First-principles data

orthorhombic NiAl₂ (Immm, no. 71), (001) surface plane, 4.0 Å thick film by DFT-PBE → density of states within about 0.2 eV of the Fermi level 0.772 states/eV per atom
monoclinic W₂Mo₃ (C2/m, no. 12), (100) surface plane, 19.2 Å thick film by DFT-PBE → density of states within about 0.2 eV of the Fermi level 0.674 states/eV per atom
hexagonal TaNbN₂ (P6̄m2, no. 187), (112̄0) surface plane, 5.8 Å thick film by DFT (r2SCAN) → density of states within about 0.2 eV of the Fermi level 0.583 states/eV per atom
boron monophosphide, slab model of the (101̄0) surface, ~8 Å thick, outermost B replaced by Ga by RPBE → density of states within about 0.2 eV of the Fermi level 0.338 states/eV per atom
SrAg4Sb2 (R-3m), (10-10) surface, 6.8 Å film by DFT-PBEsol (remark: doubtful) → density of states within about 0.2 eV of the Fermi level 0.490 states/eV per atom
Ti2Mo2CN (I-4m2), (100) surface, 8.5 Å film by DFT-PBE → density of states within about 0.2 eV of the Fermi level 0.754 states/eV per atom
Mo3ReS8 (Cm), sheet, 2 layers by optB86b-vdW → density of states within about 0.2 eV of the Fermi level 0.368 states/eV per atom
D022 titanium trialuminide, (100) surface plane, 5.7 Å thick film by DFT (LDA) → density of states within about 0.2 eV of the Fermi level 0.885 states/eV per atom
CoNiTe4 (P-3m1), (10-10) surface, 13.3 Å film by DFT-PBE → density of states within about 0.2 eV of the Fermi level 0.593 states/eV per atom
hexagonal TaNbC₂ (P6̄m2, no. 187) by DFT (LDA) → density of states within about 0.2 eV of the Fermi level 0.789 states/eV per atom, mean Fermi velocity 3.482 10⁵ m/s
tetragonal CuSnO₂ (P4mm, no. 99), free-standing 2D crystal, thickness of 3 layers by PBE+D3(BJ) (remark: doubtful) → density of states within about 0.2 eV of the Fermi level 0.383 states/eV per atom
HfTaNbC3 (I4mm), (110) surface, 9.1 Å film by PW91 → density of states within about 0.2 eV of the Fermi level 0.241 states/eV per atom
cubic dimagnesium plumbide (Fm3̄m, no. 225), (111) surface plane, 4.0 Å thick film by DFT-PBE (remark: doubtful) → density of states within about 0.2 eV of the Fermi level 0.194 states/eV per atom
orthorhombic Cr₃B₄ (Immm, no. 71), (100) surface plane, 7.3 Å thick film by r2SCAN+rVV10 (remark: doubtful) → density of states within about 0.2 eV of the Fermi level 0.695 states/eV per atom
hexagonal vanadium disilicide, (0001) surface plane, 6.3 Å thick film by DFT (r2SCAN) → density of states within about 0.2 eV of the Fermi level 0.343 states/eV per atom, spin polarisation near the Fermi level -15.80 %, largest spin moment on one atom 1.322 μB
trigonal ZnNiTe₂ (P3̄m1, no. 164), (101̄0) surface plane, 7.3 Å thick film by DFT-PBE → density of states within about 0.2 eV of the Fermi level 0.477 states/eV per atom
2H-tantalum(IV) sulfide (P6₃/mmc, no. 194), free-standing 2D crystal, 1L nanosheet by DFT (LDA) → density of states within about 0.2 eV of the Fermi level 0.741 states/eV per atom
tetragonal Si₃C₂Ge (I4̄m2, no. 119), (100) surface plane, 6.6 Å thick film by DFT (r2SCAN) → density of states within about 0.2 eV of the Fermi level 0.187 states/eV per atom
tetragonal tungsten digermanide (I4/mmm, no. 139) by DFT (r2SCAN) → density of states within about 0.2 eV of the Fermi level 0.210 states/eV per atom, mean Fermi velocity 4.678 10⁵ m/s
hexagonal VNbC₂ (P6̄m2, no. 187), (112̄0) surface plane, 8.8 Å thick film by RPBE → density of states within about 0.2 eV of the Fermi level 0.639 states/eV per atom
AgAl, slab model of the (112̄0) surface, ~9 Å thick, outermost Al replaced by Ga by PBE+D3(BJ) (remark: doubtful) → density of states within about 0.2 eV of the Fermi level 0.314 states/eV per atom
hexagonal rhodium monoboride (P6₃/mmc, no. 194), (101̄0) surface plane, 8.7 Å thick film by DFT-PBE → density of states within about 0.2 eV of the Fermi level 0.218 states/eV per atom
monoclinic SbTaSe₄ (Cm, no. 8), free-standing 2D crystal, 1L nanosheet by PBE+D3(BJ) → density of states within about 0.2 eV of the Fermi level 0.283 states/eV per atom
rhombohedral Si₂GeSn (R3m, no. 160) by DFT (LDA) (remark: doubtful) → density of states within about 0.2 eV of the Fermi level 0.057 states/eV per atom
NbReSi4 (C2/m), (100) surface, 15.8 Å film by DFT-PBEsol → density of states within about 0.2 eV of the Fermi level 0.383 states/eV per atom
WGeSi, slab model of the (100) surface, ~8 Å thick, outermost Ge replaced by Ta by DFT-PBEsol → density of states within about 0.2 eV of the Fermi level 0.690 states/eV per atom
wilkmanite (trinickel tetraselenide) (C2/m, no. 12), (001) surface plane, 10.5 Å thick film by BLYP → density of states within about 0.2 eV of the Fermi level 0.721 states/eV per atom
delta-NbNi₃, (100) surface plane, 8.5 Å thick film by DFT (LDA) → density of states within about 0.2 eV of the Fermi level 0.739 states/eV per atom
ruthenium metal, slab model of the (0001) surface, ~13 Å thick, outermost Ru replaced by Pd by DFT-PBE → density of states within about 0.2 eV of the Fermi level 1.034 states/eV per atom
Ni3Ga4 (C2/m), (001) surface, 4.6 Å film by DFT-PBEsol → density of states within about 0.2 eV of the Fermi level 0.560 states/eV per atom
Ti (Fm-3m), (001) surface, 4.1 Å film by DFT-PBEsol → density of states within about 0.2 eV of the Fermi level 1.401 states/eV per atom
monoclinic TaW₅ (P2/m, no. 10), (100) surface plane, 10.9 Å thick film by DFT (LDA) → density of states within about 0.2 eV of the Fermi level 0.780 states/eV per atom